First-principles data

crystal & symmetry & case & theory & remark & magnetic moment [μB/atom] & measured \\
\hline
NaCeOsH6 & #216 & at 8 GPa & HISS & - & 0.11 & - \\
Fe3Ge & #223 & - & MS-B86bl & - & 1.93 & Fe3Ge (hexagonal D0_19 (ε), P63/mmc): saturation moment per atom = 1.65 μB (0 K) \\
Pb3FeNb2O9 & #164 & on the lattice of Ba3FeNb2O9 & HSE06 hybrid DFT & - & 0.27 & - \\
magnetite (ferrosoferric oxide) & - & +3% uniaxial strain along [001] & GGA-PBEsol & - & 0.86 & unstrained Fe3O4 (Fd-3m): saturation moment per atom = 0.586 μB (approximate) \\
Ni4Au & #166 & at 8 GPa & HSEsol & doubtful: the cell isn't fully relaxed & 0.70 & - \\
alpha-chromic oxide & - & - & HSE06 hybrid DFT & not the ground state & 1.20 & - \\
MoCu2Ni & #123 & on the lattice of MoRu2Ni & HSE12s & - & 1.00 & - \\
Fe2SnGe & #225 & on the lattice of Fe2AlGe & PBEsol+SOC & - & 0.00 & - \\
Gd2B & #166 & - & GGA-PBEsol & - & 5.12 & - \\
Pd4Ni & #69 & - & r2SCAN meta-GGA & - & 0.45 & - \\
TiAg & #51 & +2.4% biaxial strain in the (010) plane, other dimensions held & GGA-PBEsol & - & 0.13 & - \\
CoCu5 & #12 & - & optB88-vdW & - & 0.23 & - \\
Ba3CoO6 & #12 & on the lattice of Ba3IrO6 & GGA-PBEsol & - & 0.30 & - \\
Mg5NiO6 & #12 & - & HISS & - & 0.17 & - \\
NbAg2Cu & P4/mmm & - & HISS & - & 0.90 & - \\
B2 MnPd & - & -2% biaxial strain in the (110) plane & HISS & not the ground state & 2.40 & - \\
Ba2CrO4 & #139 & - & MN15-L & - & 0.29 & - \\
Fr2MoOI5 & #107 & - & PBEsol+U+SOC & not the ground state & 0.11 & - \\
Mn2FeIn & #216 & on the lattice of Mn2FeAl & MS-B86bl & - & 1.74 & - \\
Ag10CoNi & #139 & - & PBEsol+SOC & - & 0.16 & - \\
CaMo2O4 & I41/amd & +3.6% uniaxial strain along [100] & r2SCAN meta-GGA & - & 0.00 & - \\
VFePtPd & #119 & - & DFT-LDA & doubtful & 0.36 & - \\
Co2RhNi3Cd6 & Immm & - & DFT-LDA & - & 0.00 & - \\
ZrWCoSi2 & #119 & - & BEEF-vdW & - & 0.27 & - \\
CrNiAuPd & #47 & - & BEEF-vdW & - & 0.84 & - \\
nickel(II) metavanadate & #12 & - & PBEsol+U+SOC & - & 0.22 & - \\
Mg2Er & #227 & - & HSE12s & - & 1.13 & - \\
Fe2Co3 & #139 & - & DFT-LDA & - & 2.02 & - \\
LiLa2RuO6 & #12 & - & HSE06 hybrid DFT & not the ground state & 0.30 & - \\
Ba2CoSbO6 & Fm-3m & - & SCAN & not the ground state & 0.40 & - \\
antiperovskite Mn3PtN & - & - & HSE06 hybrid DFT & not the ground state & 2.42 & - \\
Gd3AlC & Pm-3m & - & PBEsol+U & - & 4.27 & - \\